Computed values

crystal, system, theory, remark, result
reaction Ir(cod)(Cp)* → Ir(cyclo[CCH2CH2CHCHCH2CH2CH])(Cp)* + H* on Ir(111) precovered with 7.4 O per nm², "1.61 nm² cell, cod: 1,5-cyclooctadiene", optB88-vdW//rev-vdW-DF2, "the same calculation in rev-vdW-DF2 missed its lab check on clean surfaces' barriers; the barrier may be too high, as the path starts above the reactants' lowest state", "forward barrier E_a,fwd, referenced to the adsorbed reactant 1.52 eV; transition-state destabilization relative to the clean surface, both energies referenced to the gas (positive = less stable) 0.52 eV"
"Al(C2H5)3* → Al(C2H5)2* + C2H5* on Cl-precovered, Al-terminated RuAl(100) (5.6 Cl/nm²)", 1.07 nm² cell, rev-vdW-DF2, this method missed its lab check on clean surfaces' barriers; the search may have missed a lower arrangement of the layer, "forward barrier E_a,fwd, referenced to the adsorbed reactant 0.30 eV"
AlHCl(ads) → AlCl(ads) + H(ads) on Al/Cu-terminated η2-CuAl(001) in the b < c < a axis setting, -, RPBE//rev-vdW-DF2, -, "forward barrier E_a,fwd, referenced to the adsorbed reactant 0.93 eV"
reaction Ru(tmm)(CO)3* → Ru(CH2C(CH)CH2)(CO)3* + H* on Ru(10-15) precovered with 8.9 CO per nm², "1.69 nm² cell, tmm: trimethylenemethane", optB88-vdW//rev-vdW-DF2, the same calculation in rev-vdW-DF2 missed its lab check on clean surfaces' barriers; an adsorbed state may be short-lived, "forward barrier E_a,fwd, referenced to the adsorbed reactant 1.16 eV"
HfF2* dissociation to HfF* + F* over Si-terminated HfSi(210) (lattice constants b < c < a), -, optB88-vdW//rev-vdW-DF2, "the same calculation in rev-vdW-DF2 missed its lab check; the barrier may be too low, as DFT didn't follow the whole path", "forward barrier E_a,fwd, referenced to the adsorbed reactant 1.63 eV"
reaction Mo(N(CH3)2)2N* → Mo(N(CH3)2)2* + N* on Mo/N-terminated β-Mo2N(001), -, optB88-vdW//rev-vdW-DF2, the same calculation in rev-vdW-DF2 missed its lab check, "forward barrier E_a,fwd, referenced to the adsorbed reactant 1.43 eV"
the reaction CH2NH* → CH2N* + H* on Al-terminated D023-ZrAl3(110), -, rev-vdW-DF2, this method missed its lab check, "forward barrier E_a,fwd, referenced to the adsorbed reactant 1.07 eV; E_a,app (from the gas-phase reactant) -0.73 eV"
*CH3C → *CH2C + *H on NiAl(100) (Al-terminated), -, r²SCAN+rVV10//rev-vdW-DF2, the same calculation in rev-vdW-DF2 missed its lab check, "forward barrier E_a,fwd, referenced to the adsorbed reactant 1.39 eV"
the reaction SiH3Cl* → SiH2Cl* + H* on Si-terminated C54-TiSi2(111) precovered with 15.4 F per nm², 1.36 nm² cell, r²SCAN+rVV10//rev-vdW-DF2, "the same calculation in rev-vdW-DF2 missed its lab check on clean surfaces' barriers; the surface itself rearranges; the layer rearranges into a lower form than its reference; the layer has a lower arrangement that the search missed; the barrier may be too high, as the path starts above the reactants' lowest state; counts from the reactant's rearranged layer; the top may be too high, as its layer is in a higher form than the reactant's; may include a further rebuilding of the surface", "forward barrier E_a,fwd, referenced to the adsorbed reactant 2.26 eV"
elementary step H2O2* → OOH* + H* on CO-covered Rh(111) with 9.9 preadsorbed CO per nm², 1.01 nm² cell, rev-vdW-DF2, this method missed its lab check on clean surfaces' barriers, "forward barrier E_a,fwd, referenced to the adsorbed reactant 1.00 eV; E_a,app (from the gas-phase reactant) 0.31 eV"
elementary step *PH → *H + *P on the Al-terminated (10-11) surface of Ni2Al3, -, optB88-vdW//rev-vdW-DF2, the same calculation in rev-vdW-DF2 missed its lab check, "forward barrier E_a,fwd, referenced to the adsorbed reactant 0.27 eV"
"SiHCl3* ⟶ SiHCl2* + Cl* on a 8.9 nm⁻² Cl-precovered, Si-terminated Mo3Si(110) surface", 1.35 nm² cell, r²SCAN+rVV10//rev-vdW-DF2, "the same calculation in rev-vdW-DF2 missed its lab check on clean surfaces' barriers; the saddle has no imaginary mode on a rigid slab; the surface itself rearranges; the layer rearranges into a higher form than its reference, and a lower one may exist; DFT didn't follow the whole path; the saddle is mainly another motion than the bond's breaking", "forward barrier E_a,fwd, referenced to the adsorbed reactant 3.55 eV; E_a,app (from the gas-phase reactant) 3.14 eV"
reaction AlH3(N(CH3)3)* → AlH3* + N(CH3)3* on Mo(110) carrying 8.0 preadsorbed Cl per nm², 1.12 nm² cell, r²SCAN+rVV10//rev-vdW-DF2, "the same calculation in rev-vdW-DF2 missed its lab check on clean surfaces' barriers; the layer rearranges into a higher form than its reference, and a lower one may exist; it may split as it lands; the barrier may be too high, as the path starts above the reactants' lowest state; only an estimate, as no saddle converged", "forward barrier E_a,fwd, referenced to the adsorbed reactant 2.36 eV"
reaction RhF5* → RhF4* + F* on Si-terminated MnP-type RhSi(011) (axes b < a < c) precovered with 7.6 F per nm², 1.58 nm² cell, RPBE//rev-vdW-DF2, "the surface itself rearranges; the layer rearranges into a higher form than its reference, and a lower one may exist; an adsorbed state may be short-lived; the search may have missed a lower arrangement of the layer", "forward barrier E_a,fwd, referenced to the adsorbed reactant 0.09 eV"
reaction Hf(N(CH3)2)3(NH3)(Cp)* → Hf(N(CH3)2)2(NH3)(Cp)* + N(CH3)2* on Hf/N-terminated HfN(100), -, rev-vdW-DF2, this method missed its lab check, "forward barrier E_a,fwd, referenced to the adsorbed reactant 0.71 eV"
reaction cyclo[C(CH3)(NCH3)N(CH3)SiH2]* → SiH2N(C(CH3)(NCH3))(CH3)* on Ni/Si-terminated NiSi(010) (axes b < a < c), -, rev-vdW-DF2, "this method missed its lab check; a bond is so stretched that an adsorbate may be little more than its pieces; the barrier may be far too high, as the path may not begin at the reactant's lowest pose; the path may not begin at the reactant's pose", "forward barrier E_a,fwd, referenced to the adsorbed reactant 0.45 eV"
the reaction SiCl* → Cl* + Si* on Si-terminated NbSi2(10-12) precovered with 3.9 N per nm², 1.53 nm² cell, rev-vdW-DF2, this method missed its lab check on clean surfaces' barriers; the surface itself rearranges; the layer has a lower arrangement that the search missed; the search may have missed a lower arrangement of the layer, "forward barrier E_a,fwd, referenced to the adsorbed reactant 0.41 eV"
"Ta(CH3)3Cl2* → Ta(CH2)(CH3)2Cl2* + H* on Cl-precovered, Al-terminated Al3Ta(110) (7.2 Cl/nm²)", 1.4 nm² cell, RPBE//rev-vdW-DF2, "the surface itself rearranges; the layer rearranges into a lower form than its reference; the layer has a lower arrangement that the search missed; counts from the reactant's rearranged layer; may include a further rebuilding of the surface; a lower path may have been missed; the reactant is unbound in this method, so this means little", "forward barrier E_a,fwd, referenced to the adsorbed reactant 2.20 eV"
"AlCl3* → AlCl2* + Cl* on I-precovered, Al-terminated Al3Ti(110) (6.4 I/nm²)", 1.4 nm² cell, RPBE//rev-vdW-DF2, an adsorbed state may be short-lived; the layer has a lower arrangement that the search missed; the saddle has no imaginary mode on a rigid slab; getting through the layer probably has a higher barrier; the saddle is mainly another motion than the bond's breaking, "forward barrier E_a,fwd, referenced to the adsorbed reactant 2.56 eV"
reaction SiH3N(CH3)2* → N(CH3)2* + SiH3* on Co/Si-terminated CoSi(100) precovered with 1.3 iPr-amd per nm², "1.56 nm² cell, iPr-amd: N,N'-diisopropylacetamidinate", RPBE//rev-vdW-DF2, "it may split as it lands; the program warned about an electronic state; only an estimate, as no saddle converged; the reactant is unbound in this method, so this means little", "forward barrier E_a,fwd, referenced to the adsorbed reactant 1.06 eV"
AlH2(Cp)* → AlH2* + (Cp)* on Al/Co-terminated CoAl(110), -, optB88-vdW//rev-vdW-DF2, "the same calculation in rev-vdW-DF2 missed its lab check; an adsorbate's ring lies on the surface, and has nearly left its metal; the program warned about an electronic state", "forward barrier E_a,fwd, referenced to the adsorbed reactant 0.62 eV"
cyclo[CH2CH2CH2CH2CH2CH2CH2CH2]* → cyclo[CH2CH2CH2CH2CH2CH2CH2CH]* + H* on Pt(111), -, RPBE//rev-vdW-DF2, "the reactant is unbound in this method, so this means little", "forward barrier E_a,fwd, referenced to the adsorbed reactant 0.95 eV"
the reaction SiClI* → SiI* + Cl* on Sc/Si-terminated ScSi(010) (axes c < a < b), -, r²SCAN+rVV10//rev-vdW-DF2, the same calculation in rev-vdW-DF2 missed its lab check; the saddle is mainly another motion than the bond's breaking, "forward barrier E_a,fwd, referenced to the adsorbed reactant 0.02 eV"
elementary step SiH2I2* → SiHI2* + H* on tetragonal WSi2(112) (Si termination) with CH3 pre-adsorbed at 4.8 per nm², 1.24 nm² cell, optB88-vdW//rev-vdW-DF2, "the same calculation in rev-vdW-DF2 missed its lab check on clean surfaces' barriers; the surface itself rearranges; the layer rearranges into a higher form than its reference, and a lower one may exist", "forward barrier E_a,fwd, referenced to the adsorbed reactant 1.09 eV; E_a,rev (from separately adsorbed products) 1.27 eV; E_a,app (from the gas-phase reactant) 0.64 eV"
*SiH3I → *SiH3 + *I on Mo5Si3(110) (Si-terminated), -, r²SCAN+rVV10//rev-vdW-DF2, "the same calculation in rev-vdW-DF2 missed its lab check; it probably has a faster way to split; only an estimate, as no saddle converged", "forward barrier E_a,fwd, referenced to the adsorbed reactant 0.38 eV; E_a,app (from the gas-phase reactant) -1.15 eV"
reaction Al(iPr-amd)(CH3)2* → Al(CH3)2* + iPr-amd* on Al/Cu-terminated θ-CuAl2(101), "iPr-amd: N,N'-diisopropylacetamidinate", rev-vdW-DF2, this method missed its lab check, "forward barrier E_a,fwd, referenced to the adsorbed reactant 0.18 eV; E_a,app (from the gas-phase reactant) -0.81 eV"
the reaction SiH3Cl* → SiH3* + Cl* on Si-terminated TaSi2(10-12) precovered with 11.8 Si per nm², 1.53 nm² cell, RPBE//rev-vdW-DF2, "the reactant is unbound in this method, so this means little", "forward barrier E_a,fwd, referenced to the adsorbed reactant 0.54 eV"